Simulation summary

orthorhombic CoLuSi (No. 62) was studied in DFT (r2SCAN), where its bulk modulus equals 121 GPa. rhombohedral Ta2CN (No. 166) was studied in DFT (r2SCAN), where its bulk modulus equals 328 GPa. cubic Rh3Y (No. 221) was studied in DFT (PBE), where its bulk modulus equals 161 GPa. Within DFT (r2SCAN), tetragonal CdRhH (No. 123) is found to have a bulk modulus of 136 GPa. Within DFT (r2SCAN), AgAu3Sn (P21/m) (no spin) is found to have a bulk modulus of 107 GPa. Within DFT (r2SCAN), cubic Lu3BBi (No. 221) is found to have a bulk modulus of 71 GPa. tetragonal VBeRbS4 (No. 82) was studied in r2SCAN+rVV10, where its bulk modulus equals 22 GPa. Within DFT (r2SCAN), Li2EuGeS4 (I-42m) is found to have a bulk modulus of 45 GPa. tetragonal SnRu5Ta2B2 (No. 127) was studied in DFT (PBE), where its bulk modulus equals 264 GPa. RbPtTe (P63/mmc) was studied in DFT (r2SCAN), where its bulk modulus equals 43 GPa. rhombohedral ScBH (No. 166) was studied in DFT (PBE), where its bulk modulus equals 142 GPa. orthorhombic Cu2RbI3 (No. 63) was studied in r2SCAN+rVV10, where its bulk modulus equals 18 GPa. Within r2SCAN+rVV10, monoclinic Nb4O9I2 (No. 12) is found to have a bulk modulus of 59 GPa. Within DFT (r2SCAN), trigonal Al2CuNi3 (No. 164) is found to have a bulk modulus of 183 GPa. Within DFT (r2SCAN), trigonal Be3Co (No. 156) is found to have a bulk modulus of 155 GPa. Within r2SCAN+rVV10, Tl2HgSnS4 (I-42m) is found to have a bulk modulus of 34 GPa.